First-principles data

MS-B86bl gives Sb incorporated on the Mo sublattice (Sb_Mo) in D019 Co3Mo (1-in-6 replacement) a density of states within about 0.4 eV of the Fermi level of 0.707 states/eV per atom, a spin polarisation near the Fermi level of 4.47 %, a net spin moment of the cell of 9.463 μB and a largest spin moment on one atom of 0.680 μB. PET-OMat-S (machine-learned potential) predicts that SrAg2Zn2 [P4/nmm] has a lowest optical phonon at the zone centre (negative if imaginary) of 26.78 cm⁻¹. PET-MAD-S 1.6 (machine-learned potential) predicts that a neutral N vacancy (next to 6 Sc) in YSc7N8 [Fm-3m] (32-atom cell, from the pure elements) has a formation energy of 4.43 eV. r2SCAN+SOC gives In incorporated on the Bi sublattice (In_Bi) in monoclinic BiGeLa4Te2 [P2/m] (1-in-4 replacement) a density of states within about 0.4 eV of the Fermi level of 0.334 states/eV per atom.